First-principles data

tetragonal Sr3Sc2O5Cl2 (space group I4/mmm, tetragonal) | r2SCAN+rVV10 (remark: or more) | m*_e along the heaviest axis 50 m₀ | hole effective mass in the heaviest direction 50 m₀